[r²SCAN+rVV10] bare Cu(111), HfCl4 adsorbed on a full inhibitor layer of pinacolborane (bound by HBpin → BC6H12O2* + ½ H2; 2.7 per nm²), less one molecule per cell,, 1.48 nm² cell (remark: the inhibitors move aside, over an unknown barrier): shortest distance from the molecule's Hf to the surface's Cu = 2.60 Å, shortest distance from the molecule's Cl to the surface's Cu = 2.43 Å, height of the precursor's Hf above the undisturbed layer's top heavy atom = -2.8 Å, net Bader charge of the adsorbed molecule = -0.35 e